DFT results

clean Cu(110), HfCl4 adsorbed on a full inhibitor layer of aniline (bound by aniline → C6H6N* + ½ H2; 3.7 per nm²), 1.08 nm² surface unit cell / transition-state theory on r2SCAN+rVV10 (remark: not checked against measurements; with estimated vibrations) / Arrhenius activation energy E_a,des for desorption of the intact molecule, T = 250 °C 0.63 eV / log10 of the attempt frequency for molecular desorption in s⁻¹ at 250 °C 17.3 / log10 k_des (k_des in s⁻¹) for desorption of the intact molecule at 150 °C 9.8 / log10 k_des (k_des in s⁻¹) for desorption of the intact molecule at 250 °C 11.3 / log10 k_des (k_des in s⁻¹) for desorption of the intact molecule at 350 °C 12.2
amorphous MoO3 slab with a surface OH density of 4.1 per nm², modeling the native oxide on molybdenum, reaction [C4H10O3P]* + Ru(tmm)(CO)3 → [C4H10O3P]Ru(tmm)(CO)2* + CO (Ru(tmm)(CO)3 = tricarbonyl(trimethylenemethane)ruthenium) at a full inhibitor layer of butylphosphonic acid (bound by BuPO3H2 + OH* → PC4H10O3* + H2O; 3.4 per nm²), 1.46 nm² periodic slab, gas held at 10 Pa / transition-state theory on r2SCAN+rVV10 (remark: not checked against measurements; an unconfirmed saddle; one patch of a glass that a learned potential made; with estimated vibrations) / log10(net TOF / s⁻¹) at 150 °C, without competing reactions -17.9 / log10(net TOF / s⁻¹) at 250 °C, without competing reactions -14.4 / log10(net TOF / s⁻¹) at 350 °C, without competing reactions -12.0
bare (100) face of TiN, inhibitor layer of (dimethylamino)dimethyl(3,3,3-trifluoropropyl)silane (bound by SiMe2(C2H4CF3)(NMe2) → SiC7H15NF3* + ½ H2), 1.78 nm² surface unit cell / optB88-vdW//r2SCAN+rVV10 (remark: r2SCAN+rVV10 missed its lab check on layers' densities and losses; this layer may not form) / saturation coverage, until sites run out or further molecules gain over 0.5 eV less than the first 1.7 molecules per nm²
clean Pt(111), reaction Ru(EtCp)(NC4H4) → Ru(EtCp)* + NC4H4* (Ru(EtCp)(NC4H4) = (ethylcyclopentadienyl)(pyrrolyl)ruthenium), 1.07 nm² surface unit cell / RPBE//r2SCAN+rVV10 (remark: not checked against measurements; its electronic state is in doubt) / ΔE_rxn (separated reactants → adsorbed products, surface annealed) 0.17 eV
OH-terminated amorphous HfO2 (6.7 OH nm⁻²), reaction O-H* + HfCp(OMe)3 → O-Hf(C5H5)(OMe)2* + MeOH (HfCp(OMe)3 = (cyclopentadienyl)trimethoxohafnium) at a full inhibitor layer of (dimethylamino)trimethylsilane (bound by SiMe3(NMe2) + H* → SiC3H9* + C2H7N; 2.5 per nm²), 1.19 nm² periodic slab, gas held at 10 Pa / transition-state theory on r2SCAN+rVV10 (remark: not checked against measurements; one patch of a glass that a learned potential made; with estimated vibrations) / Arrhenius activation energy for reaction from the adsorbed state (250 °C) 0.98 eV / base-10 logarithm of the Arrhenius A factor for reaction from the adsorbed precursor state in s⁻¹ at 250 °C 7.2 / decadic logarithm of the rate coefficient in s⁻¹ for reaction out of the adsorbed state at 250 °C -2.3 / log k_b (base 10, backward reaction, s⁻¹) at 250 °C 10.5 / base-10 logarithm of the reactive sticking coefficient, 250 °C -13.1
OH-terminated wz-CoO(0001), 5.7 bridge-bonded OH per nm², a model for cobalt's native oxide, reaction O-[C6H11]* + HfCl4 → O-HfCl3* + [C6H11]Cl* at a full inhibitor layer of 3-hexyne (bound by hexyne + H* → C6H11*; 2.8 per nm²), less one molecule per cell,, 1.40 nm² surface unit cell / optB88-vdW//r2SCAN+rVV10 (remark: not checked against measurements; other bonds change too; this method nearly closes the oxide's gap) / E(adsorbed products) − E(separated reactants) -1.48 eV
Cu2O(100) with 5.6 bridging OH/nm² standing in for copper's native oxide, carrying the product of the reaction O-H* + MoO2Br2 → O-MoO2Br* + HBr, reaction MoO2Br* + H2 → MoHO2* + HBr, 1.43 nm² periodic slab, gas held at 10 Pa / transition-state theory on HSE06-D3(BJ)//r2SCAN+rVV10 (remark: not checked against measurements) / Arrhenius activation energy for reaction from the adsorbed state (250 °C) 1.43 eV / decadic logarithm of the rate coefficient in s⁻¹ for reaction out of the adsorbed state at 250 °C -3.7 / log k_b (base 10, backward reaction, s⁻¹) at 250 °C 8.4 / Arrhenius activation energy for desorption of the gaseous product at 250 °C 0.31 eV / log10 of the desorption rate constant of the gaseous product in s⁻¹ at 250 °C 11.6 / base-10 logarithm of the reactive sticking coefficient, 250 °C -16.3
clean Ir(111), reaction HfCp(NMe2)3 → C11H22HfN3* + H* (by C-H scission; HfCp(NMe2)3 = (cyclopentadienyl)tris(dimethylamido)hafnium), 1.02 nm² surface unit cell / optB88-vdW//r2SCAN+rVV10 (remark: r2SCAN+rVV10 missed its lab check on barriers; crowded by its periodic images) / ΔE_TS (vs. separated reactants) -2.05 eV
amorphous Al2O3 with 7.2 OH per nm², reaction [C4H10O3P]* + Mo(PhEt)2 → [C4H10O3P]Mo(PhEt)* + PhEt (Mo(PhEt)2 = bis(ethylbenzene)molybdenum) at a full inhibitor layer of butylphosphonic acid (bound by BuPO3H2 + OH* → PC4H10O3* + H2O; 5.4 per nm²), less one molecule per cell,, 1.11 nm² cell, gas at 10 Pa / transition-state theory on rev-vdW-DF2//r2SCAN+rVV10 (remark: not checked against measurements; crowded by its periodic images; from a constrained structure, not a true saddle; one patch of a glass that a learned potential made; the products lie above the transition state; the reference layer relaxed to a lower form; the separated products may be too high; the slab has a lower form; with estimated vibrations) / log10(net TOF / s⁻¹) at 150 °C, without competing reactions -24.8
Si(100)-2×1:Cl, with a single Cl on every dimer atom, methoxo(methyl)bis(methylcyclopentadienyl)hafnium adsorbed, 1.18 nm² surface unit cell / optB88-vdW//r2SCAN+rVV10 (remark: not checked against measurements) / molecular adsorption energy (negative if bound) -0.84 eV
amorphous Si3N4 with 4.3 NH2 and 4.3 NH per nm², reaction N-H* + Al(iBu)3 → N-Al(iBu)2* + isobutane (Al(iBu)3 = triisobutylaluminium), 2.33 nm² cell, gas at 10 Pa / transition-state theory on r2SCAN+rVV10 (remark: this method missed its lab check on sticking probabilities; a lower path may exist; its edge-sharing tetrahedra may be unusually reactive; one patch of a glass that a learned potential made; the slab has a lower form) / Arrhenius activation energy for reaction from the adsorbed state (250 °C) 1.06 eV / base-10 logarithm of the Arrhenius A factor for reaction from the adsorbed precursor state in s⁻¹ at 250 °C 10.7 / decadic logarithm of the rate coefficient in s⁻¹ for reaction out of the adsorbed state at 250 °C 0.5 / log k_b (base 10, backward reaction, s⁻¹) at 250 °C -8.2 / base-10 logarithm of the reactive sticking coefficient, 250 °C -1.4
clean Ru(0001), triisobutylaluminium adsorbed on a full inhibitor layer of butanethiol (bound by BuSH → C4H9S* + ½ H2; 5.7 per nm²), 1.57 nm² periodic slab, gas held at 10 Pa / transition-state theory on rev-vdW-DF2//r2SCAN+rVV10 (remark: not checked against measurements; with estimated vibrations) / log10(equilibrium coverage) of the molecularly adsorbed species at 250 °C, as a fraction of sites and with reactions neglected -10.4
La2O3(0001) (hexagonal, hydroxylated, 10.0 OH/nm²), MoCl5 adsorbed on a full inhibitor layer of butanethiol (bound by BuSH + OH* → C4H9S* + H2O; 5.8 per nm²), 1.20 nm² periodic slab, gas held at 10 Pa / transition-state theory on rev-vdW-DF2//r2SCAN+rVV10 (remark: not checked against measurements; the slab has a lower form; the surface has many forms, and lower ones may exist; with estimated vibrations) / log10(equilibrium coverage) of the molecularly adsorbed species at 400 °C, as a fraction of sites and with reactions neglected -10.0
OH-terminated amorphous SiO2 (4.1 OH nm⁻²), reaction C6H6O3P* + H* → PhPO3H2 at a full inhibitor layer of phenylphosphonic acid (bound by PhPO3H2 + OH* → PC6H6O3* + H2O; 3.4 per nm²), 1.45 nm² surface unit cell / transition-state theory on HSE06-D3(BJ)//r2SCAN+rVV10 (remark: r2SCAN+rVV10 missed its lab check on layers' densities and losses; one patch of a glass that a learned potential made; the slab has a lower form) / Arrhenius activation energy for desorption of the gaseous product at 250 °C 1.39 eV / log10 of the desorption rate constant of the gaseous product in s⁻¹ at 250 °C 5.8
Cu(100), with half a layer of Cl in fourfold hollows (c(2×2)) versus amorphous SiO2 with 4.1 OH per nm², initial uptake of RuO4 with no inhibitor, partial pressure of the precursor: 10 Pa / transition-state theory on r2SCAN+rVV10 (no better than guessing on published processes) (remark: this method missed its lab check on sticking probabilities; first steps on ideal surfaces, not a film's selectivity; one patch of a glass that a learned potential made; the limits are for a further step that takes 1 s or no time; the slab has a lower form; this approach missed its lab check on selectivity; uptake on Cl-covered Cu is rough) / lower bound of log₁₀(r_A/r_B) with A = Cl-covered Cu and B = SiO2 at 150 °C 0.8 / lower bound of log₁₀(r_A/r_B) with A = Cl-covered Cu and B = SiO2 at 250 °C 0.5 / lower bound of log₁₀(r_A/r_B) with A = Cl-covered Cu and B = SiO2 at 350 °C -0.8 / upper limit of log10 of the uptake rate on Cl-covered Cu over that on SiO2 at 150 °C 18.6 / upper limit of log10 of the uptake rate on Cl-covered Cu over that on SiO2 at 250 °C 17.3 / upper limit of log10 of the uptake rate on Cl-covered Cu over that on SiO2 at 350 °C 16.4
amorphous WO3 with 4.1 OH/nm² (model of the native oxide on W), reaction MoCl5 → MoCl4* + Cl* at a full inhibitor layer of 3-hexyne (bound by hexyne + H* → C6H11*; 2.7 per nm²), less one molecule per cell,, 1.46 nm² periodic slab, gas held at 10 Pa / transition-state theory on rev-vdW-DF2//r2SCAN+rVV10 (remark: not checked against measurements; one patch of a glass that a learned potential made; the product can fall back, so it assumes a further step that takes 1 s; with estimated vibrations) / log10(net TOF / s⁻¹) at 250 °C, without competing reactions -5.8 / log10(net TOF / s⁻¹) at 400 °C, without competing reactions -7.5 / log10(net TOF / s⁻¹) at 550 °C, without competing reactions -8.6